Computed values

| compound | space group | method | result | lab value |
|---|---|---|---|---|
| Tl2PtTiS4 (thallium platinum titanium sulfide) | No. 140 | DFT (PBE) | electron mass in the lightest direction 0.132 mₑ; electron mass in the heaviest direction 1.323 mₑ; density-of-states mass of the electrons 0.864 mₑ; electrons' distance to the next band at their edge 0.61 eV; hole mass in the lightest direction 0.365 mₑ; hole mass in the heaviest direction 1.468 mₑ | - |
| InGa2Se3 (indium gallium selenide) | No. 8 | r2SCAN meta-GGA | electron mass in the lightest direction 0.15 mₑ; electron mass in the heaviest direction 0.19 mₑ; density-of-states mass of the electrons 0.15 mₑ; electrons' distance to the next band at their edge 0.97 eV; electrons' least distance to the next band, among the states near their edge 0.87 eV; distance from the electrons' edge to the other spin's 0.00 eV | - |
| K5Au2AsO4 | No. 111 | r2SCAN+rVV10 | electron mass in the lightest direction 0.41 mₑ; electron mass in the heaviest direction 0.58 mₑ; density-of-states mass of the electrons 0.51 mₑ; electrons' distance to the next band at their edge 1.68 eV; electrons' least distance to the next band, among the states near their edge 1.53 eV; distance from the electrons' edge to the other spin's 0.00 eV | - |
| Tl2CuTaSe4 (thallium copper tantalum selenide) | No. 70 | DFT (PBE) | electron mass in the lightest direction 0.70 mₑ; electron mass in the heaviest direction 1.65 mₑ; density-of-states mass of the electrons 1.32 mₑ; electrons' distance to the next band at their edge 0.04 eV; electrons' least distance to the next band, among the states near their edge 0.00 eV; hole mass in the lightest direction 0.86 mₑ | - |
| GaSe (gallium selenide) | No. 164 | a calculation of effective masses (r2SCAN on HSE06+D3's structure, without spin-orbit coupling) | electron mass in the lightest direction 0.15 mₑ; electron mass in the heaviest direction 0.16 mₑ; density-of-states mass of the electrons 0.15 mₑ; electrons' distance to the next band at their edge 1.35 eV; electrons' least distance to the next band, among the states near their edge 1.25 eV; distance from the electrons' edge to the other spin's 0.00 eV | GaSe (hexagonal, P63/mmc): electron mass = 0.5 m_e (in the basal plane) |
| NaSbO2 | C2/c | a calculation of effective masses (r2SCAN on HSE06's structure, without spin-orbit coupling) | electron mass in the lightest direction 0.42 mₑ; electron mass in the heaviest direction 0.73 mₑ; density-of-states mass of the electrons 0.53 mₑ; electrons' distance to the next band at their edge 1.50 eV; electrons' least distance to the next band, among the states near their edge 1.41 eV; distance from the electrons' edge to the other spin's 0.00 eV | - |
| Mg2NiH4 | P41212 | r2SCAN meta-GGA | electron mass in the lightest direction 0.54 mₑ; electron mass in the heaviest direction 2.75 mₑ; density-of-states mass of the electrons 1.21 mₑ; electrons' distance to the next band at their edge 0.72 eV; electrons' least distance to the next band, among the states near their edge 0.20 eV; distance from the electrons' edge to the other spin's 0.00 eV | - |
| BePdS2 | P42/mmc | a calculation of effective masses (r2SCAN on HSE06's structure, without spin-orbit coupling) | electron mass in the lightest direction 0.19 mₑ; electron mass in the heaviest direction 0.36 mₑ; density-of-states mass of the electrons 0.71 mₑ; electrons' distance to the next band at their edge 2.04 eV; electrons' least distance to the next band, among the states near their edge 1.86 eV; distance from the electrons' edge to the other spin's 0.00 eV | - |
| BaLaInTe3 (barium lanthanum indium telluride) | No. 12 | a calculation of effective masses (r2SCAN on HSE06's structure, without spin-orbit coupling) | electron mass in the lightest direction 0.34 mₑ; electron mass in the heaviest direction 2.64 mₑ; density-of-states mass of the electrons 0.84 mₑ; electrons' distance to the next band at their edge 0.72 eV; electrons' least distance to the next band, among the states near their edge 0.46 eV; mean hole mass 0.45 mₑ | - |
| SrMg5Sb2As2 | No. 164 | r2SCAN meta-GGA | electron mass in the lightest direction 0.27 mₑ; electron mass in the heaviest direction 1.54 mₑ; density-of-states mass of the electrons 1.54 mₑ; electrons' distance to the next band at their edge 0.38 eV; electrons' least distance to the next band, among the states near their edge 0.07 eV; distance from the electrons' edge to the other spin's 0.00 eV | - |
| GeBr2 | Pbcn | r2SCAN meta-GGA | electron mass in the lightest direction 0.36 mₑ; electron mass in the heaviest direction 0.44 mₑ; density-of-states mass of the electrons 0.40 mₑ; electrons' distance to the next band at their edge 0.29 eV; electrons' least distance to the next band, among the states near their edge 0.16 eV; hole mass in the lightest direction 0.42 mₑ | - |
| Tl2ZnSe2S2 | C2 | r2SCAN meta-GGA | electron mass in the lightest direction 0.08 mₑ; electron mass in the heaviest direction 0.17 mₑ; density-of-states mass of the electrons 0.11 mₑ; electrons' distance to the next band at their edge 1.06 eV; electrons' least distance to the next band, among the states near their edge 0.96 eV; hole mass in the lightest direction 0.12 mₑ | - |